RPBE run on Rh, Cu_Rh-V_Rh pair, in the lowest-lying minimum on its diffusion path (remark: a rival form or path lies close; the same calculation in PBEsol missed its lab check) finished: minimum principal component of the elastic dipole tensor (positive = expansive) = -9.2 eV, intermediate principal elastic dipole component (sign convention: positive = expansive) = -8.7 eV, elastic dipole tensor, max. principal value (> 0 for expansion) = -8.2 eV
harmonic transition-state theory on rev-vdW-DF2 run on CHNH2(a) → CNH2(a) + H(a) on the Si-terminated (112) face of the tetragonal polymorph of MoSi2 (remark: this method missed its lab check on barriers; the surface itself rearranges) finished: 200 °C forward rate constant, log10(k/s⁻¹) = 4.7, 300 °C forward rate constant, log10(k/s⁻¹) = 6.2, 400 °C forward rate constant, log10(k/s⁻¹) = 7.3